Computed values

| compound | space group | system | theory | remark | result |
|---|---|---|---|---|---|
| clean Si(001)-2×1 | - | band of the Ge-C stretch of CH3 bonded to Ge (mixed with the twist of GeH2 bonded to C and Si; 2 modes per cell) at the reacting site after the step GeH3CH3(g) → GeH2CH3* + H* (at the two atoms of one dimer (bare Si and bare Si)), 2.4 nm² cell | r2SCAN+rVV10 | the product may have lower forms | harmonic vibrational frequency of the band's lowest mode 586 cm-1; harmonic frequency ω of the band's highest-frequency mode 590 cm-1 |
| aqueous cleavage of the Ga-N bond of [Ga(OH)3-NH2]⁻ (a cluster model of GaN in an alkali) by F⁻ | - | 1 M etchant, 3 more waters treated explicitly, bond from the metal to the incoming group forms first | DLPNO-CCSD(T)/CBS//B3LYP-D4 plus ωB97M-V/SMD solvation | this method missed its lab check; the change with temperature is unreliable; continuum solvation is poor at so high a charge; the metal has fewer neighbors than in many solids, so may react far more easily than its film; the metal may hold too few waters; ωB97M-V's barriers on metals are below measured ones | base-10 logarithm of the per-bond Eyring rate in s⁻¹ at 80 °C and an etchant concentration of 1 mol L⁻¹ 1.3 |
| α-cristobalite SiO2(101) surface with 4.9 single silanol groups/nm² | - | reaction Zr-O-H* + LaCp3 → Zr-O-La(C5H5)2* + CpH (next cycle's ligand exchange; following O-H* + ZrCl4 → O-ZrCl3* + HCl and then O-ZrCl3* + H2O → O-ZrCl2(OH)* + HCl and then O-ZrCl2(OH)* + H2O → O-ZrCl(OH)2* + HCl and then O-ZrCl(OH)2* + H2O → O-Zr(OH)3* + HCl; the grafted Zr is bonded to one O and one OH of the surface), 1.63 nm² supercell | HSE06-D3(BJ)//r2SCAN+rVV10 | - | calculated E_LUMO − E_HOMO of the thin slab before the step (surface states counted) 7.47 eV; vacuum-aligned highest occupied eigenvalue of the initial slab -8.60 eV; lowest unoccupied orbital energy of the unreacted slab on the vacuum scale -1.13 eV; calculated transition-state bandgap of the thin slab with surface states included 4.01 eV; calculated E_LUMO − E_HOMO of the thin slab after the step (surface states counted, any volatile product removed) 4.58 eV; highest occupied orbital energy E_HOMO of the reacted slab (vacuum level at zero, any gaseous product desorbed) -6.12 eV |
| zincblende ZnS | - | lead at the zinc position (Pb_Zn), μi = μi(pure element) for every species | r2SCAN with HSE06 band edges | not checked against measurements | formation energy (EF = Eg/2) 2.28 eV; preferred defect charge q with the electron chemical potential at mid-gap 0.00 e |
| IrO2 | P42/mnm | dissolved In, rich limits set by the pure elements or spontaneous vacancies, ignoring other compounds | RPBE on r2SCAN geometries | the same calculation in r2SCAN missed its lab check | equilibrium Ea for Ir-vacancy-assisted diffusion from the ground-state site, Ir-rich 6.19 eV; O-rich equilibrium activation enthalpy of diffusion via V_Ir, with its most stable site as the zero of energy 4.37 eV |
| an SnS-type monolayer of PbGeSSe (Ge and S above, Pb and Se below) | - | in a form with no polar shift, on the polar form's lattice | HSE06 on r2SCAN+rVV10 geometries | not checked against measurements | energy measured from that of the polar phase 455.00 meV per 4-atom cell |
| Mo3Si | Pm-3n | interstitial helium (He_i), most stable position, referenced to gas-phase He | r2SCAN+rVV10 on rescaled r2SCAN geometries | not checked against measurements | dissolution energy neglecting zero-point vibrations 5.62 eV; solution energy including r2SCAN zero-point energy 5.72 eV |
| monoclinic ZrO2 | - | copper at the zirconium position (Cu_Zr), total magnetic moment 2 μB for q = +1 and 1 μB for q = 0 | DD-r2SCAN | the same atoms are lower as another defect; such values missed their lab check | energy of the effective phonon mode at charge +1, 1D configuration coordinate for the +1/0 transition 29 meV; reorganisation energy λ for q = 0, starting at the q = +1 equilibrium geometry 1.09 eV; SHR in charge state 0, from the geometry of charge state +1 27; energy of the effective phonon mode at charge 0, 1D configuration coordinate for the +1/0 transition 34 meV; emission linewidth at 0 K for electron capture by the +1 charge state 0.50 eV |
| germanium vacancy close to the Ge(001)/HfO2 interface | - | 0.5 Å into the Ge from interface 1, the upper (001) face of Ge against HfO2, at a site bonded to 2 Ge + 2 O, Fermi level at the VBM of Ge, against Ge | HISS | one site in one model; includes a wider rearrangement of the stack; not converged with the cell's size; not checked against measurements | E_form(q = -2) 2.97 eV; E_form(q = -3) 4.06 eV; E_form(q = -4) 5.35 eV |
| O_i near the SiO2/Si(001) interface in model 2 | - | 8.2 Å into the Si from interface 2, bonded to 2 Si at charge 0 | TASK | one site in one model; shallow levels aren't counted | stable charge q for EV ≤ EF ≤ EC of Si 0.00 e |
| Ru(EtCp)2 adsorbed on fluorinated rutile SnO2(110), with 4.7 terminal F and 4.7 bridging F per nm² | - | molecularly adsorbed at 0.78 per nm² | rev-vdW-DF2//r2SCAN+rVV10 | not checked against measurements; the gap nearly closes, so it's sensitive to the cell and method; depends on the slab's thickness | adsorption energy (negative if bound) -1.91 eV |
| diffusion of the interstitial B in bulk CsCl-type RuAl | - | - | r²SCAN | not checked against measurements | migration barrier Em 1.38 eV |
| hydroxylated α-Al2O3(1-102), with 4.1 terminal OH and 4.1 bridging OH per nm², after adsorbing 0.8 HF per nm² | - | removal of one surface atom as H2O(g), 1.22 nm² surface cell | r2SCAN+rVV10 | not checked against measurements; an upper bound; the starting surface has a lower form | E_removal (easiest site found, any ligands from the surface) 1.85 eV |
| hexagonal La2O3 | P-3m1 | scandium at the lanthanum position (Sc_La), Q = +1, S = 1/2, point group ~Cs | PBEsol on HSE06 geometries | - | net spin magnetization summed over all La sites -0.01 electrons; net spin magnetization summed over all O sites 1.02 electrons; net spin magnetization summed over all Sc sites -0.01 electrons |
| second transition state in the aqueous oxidation of the Si-Si bond of SiF3-SiH2BH3⁻ (a cluster model of boron-doped silicon) by peracetic acid | - | 3 further explicit waters, etchant at 1 mol/L, multistep oxidation; at this point: Si-O forms, Si-Si breaks, O-O breaks and H transfer | ωB97M-V/SMD//B3LYP-D4 | - | Si-Si Wiberg bond order (bond to the leaving group) 0.74; q_IAO(central Si) 1.67 e; leaving Si atom charge (IAO) 0.28 e |
| an Al vacancy near the interface of Al2O3 on Al0.25Ga0.75N(0001) | - | 0.8 Å into the Al0.25Ga0.75N from interface 1, the Ga face, (0001), of Al0.25Ga0.75N against Al2O3, at a site bonded to 3 N + 1 O | r²SCAN | one site in one model; a metastable level in HSE06; includes a wider rearrangement of the stack; not converged with the cell's size; the same calculation in HSE06 missed its lab check | Fermi level position above the Al0.25Ga0.75N VBM where the stable charge state changes between +2 and -1 1.13 eV |
| the gas-phase reaction InH2(CF3) → InH + CHF3 | - | - | transition-state theory on r2SCAN-D4//PBE0-D3(BJ) | not checked against measurements | common logarithm of the unimolecular rate coefficient in the high-pressure limit (s⁻¹), 400 °C -1.4 |
| the reaction AlH(CH3)2Cl* + NiCl* → AlH(CH3)Cl* + Ni(CH3)Cl* on Al-terminated Ni2Al3(10-11) | - | - | harmonic transition-state theory on optB88-vdW//rev-vdW-DF2 | the same calculation in rev-vdW-DF2 missed its lab check on barriers | log10(kf/s⁻¹) at 200 °C, per site at unit coverages 2.7; log10(kf/s⁻¹) at 300 °C, per site at unit coverages 4.3; log10(kf/s⁻¹) at 400 °C, per site at unit coverages 5.4; 300 °C reverse rate constant per site at unit coverages, log10(k/s⁻¹) 3.5 |
| reaction Mo((CH3)3CN)2(N(CH3)2)2* → Mo((CH3)3CN)2(N(CH3)2)* + N(CH3)2* on Si-terminated tetragonal MoSi2(112) precovered with 4.8 H per nm² | - | surface cell area 1.65 nm² | rev-vdW-DF2 | - | d(Mo–N) at the transition state for the bond being cleaved 3.60 Å; magnitude of the imaginary vibrational wavenumber at the saddle point, slab kept rigid 76 cm-1; q_Bader(ads) at the TS -0.90 e; zero-point energy correction to the forward activation energy -0.04 eV |
| amorphous indium gallium zinc oxide with an atomic ratio of In:Ga:Zn = 4:1:1 | - | O atom (bonded to 1 In, 1 Ga and 1 Zn at 1.83 to 2.09 Å), defect-free, melt-quenched sample 7 | HSE06 on r2SCAN geometries | such values missed their lab check; a learned potential made the glass | C_Q(¹⁷O) 4.80 MHz |
| neutral hydrolysis in water of the Si–C linkage in SiF3–CH2OH (cluster model of a low-k film as made or after plasma exposure) | - | associative reaction in pure water with 3 more waters included explicitly | ωB97M-V/SMD//B3LYP-D4 | this method missed its lab check | relative Gibbs energy of the pre-reactive complex (25 °C, separated reactants as zero) 18.3 kJ mol⁻¹; Gibbs free energy difference ΔG at 25 °C of transition state 1 (Si-O formation accompanied by H transfer) with respect to the sum of the isolated reactants 47.5 kJ mol⁻¹; Gibbs energy of the addition intermediate at 25 °C measured from the isolated reactants 8.7 kJ mol⁻¹; relative free energy of the second TS (reference: separated reactants), Si–O bond forming and Si–C bond breaking with transfer of H, 25 °C 131.5 kJ mol⁻¹; free energy of the product complex with respect to the isolated reactants at 25 °C -92.3 kJ mol⁻¹ |
| one Ni atom adsorbed on the Au(111) slab with an applied equibiaxial tensile strain of 3% | - | - | r2SCAN+rVV10 | this method missed its lab check on metal adatoms; functionals disagree on its spin | Ead, free-atom reference (negative for exothermic adsorption) -3.221 eV |
| reaction Rh(cod)(Cp)* → Rh(cod)* + (Cp)* on Rh(211) precovered with 7.9 NH per nm² | - | 1.78 nm² cell, cod: 1,5-cyclooctadiene | harmonic transition-state theory on r2SCAN+rVV10//rev-vdW-DF2 | the same calculation in rev-vdW-DF2 missed its lab check on clean surfaces' barriers; the slab's lower magnetic state isn't used; may be too fast, as any rise to the separated fragments isn't counted | log10(k1/s⁻¹), forward step, T = 200 °C -8.2; log10(k1/s⁻¹), forward step, T = 300 °C -4.7; log10(k1/s⁻¹), forward step, T = 400 °C -2.2; log10 γ (reaction probability per gas-phase collision with the surface, no blocking by the layer, 300 °C) -11.8 |
| rutile TiO2 | P42/mnm | Cr on Ti's site, charge -1, spin 3/2, about D2h symmetry, nucleus: Ti with 6 O at 1.89 to 2.00 Å, 2.91 Å from the atom with the most spin, mean of 2 alike | HSE | not checked against measurements | CQ(⁴⁷Ti) -18.4 MHz; electric field gradient asymmetry parameter 0.88 |